substitutional N at the O site in low-density amorphous InGaZnO4 (ρ = 5.24 g/cm³), EF at the CBM, chemical potentials referenced to ½N2 and ½O2 by DD-PBE0 (remark: a learned potential made the glass; not checked against measurements, and a related check on crystals missed; a single hole may be bound too weakly) => SD of E_form over sites (charge state 0) 0.17 eV
dmbd adsorbed on Ru(10-15), dmbd: 2,3-dimethylbutadiene by detailed balance with unit sticking on rev-vdW-DF2 (remark: this method missed its lab check on binding energies) => log10 of the thermal desorption rate constant k_des in s⁻¹ at 200 °C -15.5, log10 of the thermal desorption rate constant k_des in s⁻¹ at 300 °C -9.7, log10 of the thermal desorption rate constant k_des in s⁻¹ at 400 °C -5.6
amorphous In-Ga-Zn oxide (In:Ga:Zn = 1:3:2), Zn atom (bonded to 4 O at 1.91 to 2.06 Å), defect-free, quenched sample 5 by HSE06 on r2SCAN geometries (remark: such values missed their lab check; a learned potential made the glass; the sign means little, as η is near 1) => ⁶⁷Zn quadrupole coupling constant (C_Q) -13.3 MHz
gaseous ZnCl(StBu), name: (tert-butanethiolato)chlorozinc by binary-encounter-Bethe (BEB) theory on Hartree-Fock orbitals with an ωB97M-V threshold (remark: not checked against measurements) => total electron ionization cross section at 10 eV 0.212 Å², total electron ionization cross section at 12 eV 0.769 Å², total electron ionization cross section at 15 eV 2.77 Å², total electron ionization cross section at 20 eV 7.09 Å², total electron ionization cross section at 30 eV 13.3 Å², total electron ionization cross section at 50 eV 18.4 Å²
gaseous Ba(hfac)2, hfac: hexafluoroacetylacetonato by PBE0-D3(BJ) => d(Ba-O), centre to ligand 2.558 Å, IAO atomic charge at the Ba center 1.89 e, q(Ba) of the central atom from Bader analysis 1.74 e
the first intermediate in the aqueous cleavage of the Sc-O bond of Sc(OH)2(H2O)-OSc(OH)2(H2O) (a cluster model of Sc2O3) by HF, 3 further explicit waters, etchant at 1 mol/L, a path on which the metal first binds the new group; at this point: with the bond whole and a new group other than water on the metal by B3LYP-D4/C-PCM => Sc-O bond distance (bond to the leaving group) 2.087 Å, Sc-F bond length (entering group) 1.938 Å, new bond–leaving group bond angle 99 deg
scandium trialuminide (Al3Sc) in Pm-3m, no. 221, unsupported (110) film with a thickness of 0.72 nm, made, 5 atomic layers thick, Al-terminated top and bottom, top side covered with 4.2 ordered H adatoms per nm², current in the [1-10] direction at 300 K by PBEsol on rescaled r2SCAN geometries (remark: not checked against measurements) => width-normalised Sharvin conductance GSh/W 5.37 G₀/nm, ballistic conductance normalised to cross-sectional area 0.578 ×10¹⁵ S/m², area-normalized ballistic conductance relative to bulk 1.00, electrical conductivity normalized to the bulk value for the same constant relaxation time 0.672, ballistic conductance relative to the clean film along the same crystal direction 0.877
an isolated pair of neutral Be and Cr atoms, lowest electronic state found, spin-unrestricted by scalar-relativistic MP2 (remark: unlike r2SCAN's) => net unpaired electron count at an internuclear distance of 1.2 Å 0.00, net unpaired electron count at an internuclear distance of 1.6 Å 6
dissociation of adsorbed CHC(O)O into adsorbed CC(O)O and H on Mo(110) by r2SCAN+rVV10//rev-vdW-DF2 (remark: the same calculation in rev-vdW-DF2 missed its lab check) => activation energy from the adsorbed reactant 0.71 eV
a-SiBCN (8 at.% H, Si28B24N54C8H10 supercell), reaction B-N + NH3 → B-NH2 + H-N of one molecule with one B-N bond, local geometry of one site picked for a low-energy final state: 1.51 Å bond from the attacked B (3 N ligands) to the leaving N (bound to 1 B and 2 Si, angles to the bond 96° and 105°) by r2SCAN+rVV10 (remark: this method missed its lab check on reaction energies; the glass is a bond-switching model; this glass's gap and easiest reactions may be those of defects) => ΔE_rxn (vs. free molecule + empty glass, negative = favourable) -2.26 eV
gas-phase reaction InBr3(SMe2) → InBr3 + Me2S by ωB97M-V//PBE0-D3(BJ) (remark: this method missed its lab check) => bond dissociation enthalpy (BDE) at 298 K 103.4 kJ mol⁻¹, Gibbs free energy change of the reaction at 298 K and 1 bar 57 kJ mol⁻¹, Gibbs free energy change of the reaction at 500 K and 1 bar 24 kJ mol⁻¹, Gibbs free energy change of the reaction at 700 K and 1 bar -9 kJ mol⁻¹
gaseous YCl3(SMe2), name: trichloro(dimethyl sulfide)yttrium by ωB97X-D3(BJ) => Hirshfeld charge on Y 0.61 e, lowest net atomic charge on Cl from Hirshfeld population analysis -0.32 e, max. Hirshfeld charge on one Cl atom -0.31 e, Hirshfeld charge on the dimethyl sulfide ligand 0.33 e